Ir(111) (clean), band of the wag of CH2 bonded to C and Ir (mixed with the rock of CH3 bonded to C; 2 modes per cell) at the reacting site after the step ZnEt* → Zn* + Et* (earlier: ZnEt2 dissociates at its bond to Et), A_cell = 1.0 nm²
functional: PBEsol
remark: not checked against measurements; the product may have lower forms
IR intensity per cell with the field normal to the surface: 1.6 km/mol

SiO2(101) (α-cristobalite, 4.9 single silanols/nm²), reaction O-H* + Ta(NtBu)(NEtMe)3 → O-Ta(NtBu)(NEtMe)2* + HNEtMe (first ligand exchange), lateral cell size 1.63 nm²
functional: RPBE//r²SCAN+rVV10
remark: not checked against measurements
energy change on reactant adsorption (adsorbed minus separated): 0.19 eV
reaction energy with reactants and products at infinite separation: -0.82 eV
reaction energy from separated reactants to separated products at the most favorable site found: -0.91 eV
E(adsorbed products before desorption) − E(separated reactants): 0.17 eV
ΔE_des (gaseous product): -0.99 eV

N-substituted o-HfO2 (Pca2₁, polar) with N on 3.12% of anion sites and compensating vacancies on 1.56% of O sites, (001) film, -2% biaxial strain, Hf32O61N2 supercell, uniform switching with polar and spacer layers exchanging roles
functional: r2SCAN
remark: the same calculation in r2SCAN+rVV10 missed its lab check; real films switch at far lower fields
intrinsic Ec from the steepest slope of the path (forward): 16.9 MV/cm
intrinsic switching field from the maximum slope of the energy path, backward: 12.5 MV/cm

WN (tungsten mononitride) in Pm-3m, interstitial iron (Fe(i)) diffusion
functional: r2SCAN
Bader charge on Fe at the saddle point: 0.47 e
magnetic moment of Fe at the transition state: 1.47 μB
V_rel (saddle point): 15.7 Å³
shortest Fe-N interatomic distance at the saddle point: 1.92 angstrom
shortest Fe-W interatomic distance at the saddle point: 2.13 angstrom